Calculated properties

CuIr (101) surface [#129], 10.1 Å thick film by PBEsol => calculated band gap 0.00 eV
CoTa (110) surface [#63], 8.5 Å thick film by HSE06 => work function 4.11 eV
tetragonal calcium tungstate (101) surface, 4.7 Å thick film by r2SCAN => surface energy 0.57 J/m2
Al₃Pd₂U [#191], V_{Al}⁰ defect, 36-atom cell, chemical potentials of the pure elements by r2SCAN (remark: not the ground state; doubtful: it includes the strain energy of another functional's geometry) => defect formation energy 2.67 eV
Ca2H3Br [P-3m1], (10-10) surface, 10.0 Å film by MACE-MPA-0 (machine-learned potential) => surface energy 0.88 J/m2
MgMn2SnO6 [R3] by PBEsol+U => calculated widest gap near the Fermi level 0.506 eV, calculated gap between filled and empty levels 0.503 eV
SnInCu (101) surface [#131], 14.6 Å thick film by vdW-DF-cx (remark: doubtful: it includes the strain energy of another functional's geometry) => surface energy 0.82 J/m2
PtCuAl6 [Pmmm] by PBEsol => density of states within about 0.4 eV of the Fermi level 0.358 states/eV per atom
barium hafnium sulfide (BaHfS₃) [#65], I_{S} defect (6-fold site), 1 out of 18 by BLYP (remark: doubtful: it includes the strain energy of another functional's geometry) => substitution energy 1.41 eV
Ba₃SSe₂ [#15], Seᵢ⁰ defect, periodic cell with 36 atoms by r2SCAN => largest shift of a host atom 0.986 Å
Al₂Cu₃NiHf₂ (11-20) surface [#156], 10.4 Å thick film by r²SCAN+rVV10 => work function 4.64 eV
ZrLaTe₃ [#12], Hf_{Zr} defect, 1 out of 6 by PBEsol => density of states within about 0.4 eV of the Fermi level 0.502 states/eV per atom
Au₆Zr₂Sc (010) surface [#12], 7.7 Å thick film by r2SCAN => work function 4.41 eV
AlTa₄Ge (100) surface [#97], 6.2 Å thick film by r2SCAN => surface energy 2.94 J/m2
CaCoS2O8 [C2/m], neutral O vacancy (site 2 of 3), 36-atom cell by PBEsol (remark: doubtful) => calculated widest gap near the Fermi level 0.846 eV
Zn₂Au₄YMg (11-20) surface [#166], 4.5 Å thick film by r2SCAN => mean distance to the nearest neighbour 2.718 Å, distance between the film's outermost nuclei 2.461 Å, shortest distance between two atoms 2.697 Å
Au₇Pd₂Ca₃ [#12], Na_{Ca} defect (20-fold site), 1 out of 9 by HSEsol => density of states within about 0.4 eV of the Fermi level 0.287 states/eV per atom
Hg₂SeTe [#121] by r2SCAN => energy of formation -0.21 eV/atom
AlAu₂Zr [#194] by PET-OMat-S (machine-learned potential) => energy of formation -0.57 eV/atom
Sn₄AgSe₅ (110) surface [#87], 19.6 Å thick film by PBEsol => surface energy 0.34 J/m2
MgCa₂O₃ (11-20) surface [#164], 8.1 Å thick film by r2SCAN => calculated smallest direct gap 2.691 eV
HgRbF₂Br [#11] by r2SCAN => lattice constant a 6.615 Å, lattice constant b 4.773 Å, lattice constant c 8.222 Å, density 5.202 g/cm³, mean distance to the nearest neighbour 2.343 Å, β of the conventional cell 96.61 °
Ni₄PdLa₂Sb₃ [#115], V_{Sb}⁰ defect (5-fold site), periodic cell with 30 atoms by HSE06 => density of states within about 0.4 eV of the Fermi level 0.444 states/eV per atom
Ca2Ni4ZnP3 [P-4m2], neutral Ca vacancy, 30-atom cell by EV93 => density of states within about 0.4 eV of the Fermi level 0.548 states/eV per atom
GaCuLa [#157] by r2SCAN => density of states within about 0.4 eV of the Fermi level 0.540 states/eV per atom
ZrTiNbN3 [I4mm], (110) surface, 6.6 Å film by PET-OMat-S (machine-learned potential) => surface energy 0.98 J/m2
Ni₆PtGe [#187] by HSE06 (remark: doubtful: the cells may be in different spin or electronic states, so their differences needn't come from the stated change) => density of states within about 0.4 eV of the Fermi level 0.409 states/eV per atom, spin polarisation near the Fermi level -37.38 %, largest spin moment on one atom 0.773 μB
ScAsTe, thin film exposing the (010) face, ~8 Å thick, indexed on the ordered crystal's axes, outermost As replaced by Sb by HSEsol (remark: doubtful: this k-mesh is coarse for a metal) => work function 4.52 eV
AuAgFr₂Cl₆ (100) surface [#139], 10.9 Å thick film by HISS (remark: doubtful: it includes the strain energy of another functional's geometry) => surface energy 0.10 J/m2
AlGa₂LaMg (100) surface [#119], 8.6 Å thick film by v2-sregTM => density of states within about 0.2 eV of the Fermi level 0.558 states/eV per atom
TiZr₂HfN₄ (110) surface [#99], 11.2 Å thick film by r2SCAN => density of states within about 0.2 eV of the Fermi level 0.380 states/eV per atom
GaInS₂Se [#36] by LDA => calculated band gap 1.34 eV